Simulation summary

Calculations on ordered Sn$_{0.5}$Ge$_{0.5}$Sb$_{2}$Te$_{2.5}$S$_{1.5}$ [Cm, No. 8] with DFT (LDA) yield a mixing energy relative to SnGeSb$_{4}$Te$_{8}$ and SnGeSb$_{4}$S$_{8}$ in the Cm structure of 25.78 meV atom⁻¹.